First-principles data

Compound, Space group, Case, Method, Remark, Result
Sc5Si3, P63/mcm, "Ti substitutional on Sc (8-fold site), 1 of 30 replaced", MS1, doubtful: it includes the strain energy of another functional's geometry, substitution energy 0.36 eV
InMnVF6, P312, "neutral F self-interstitial, pure-element reservoirs, 27-atom supercell", r²SCAN+rVV10, doubtful: it includes the strain energy of another functional's geometry, formation energy -3.30 eV